compound, space group, method, result
IrSnAs, Pmn21, r2SCAN meta-GGA, E_form -0.34 eV atom⁻¹
K2TiO2F2, Fmm2, r2SCAN meta-GGA, electronic part of the relative permittivity (εel) 3.21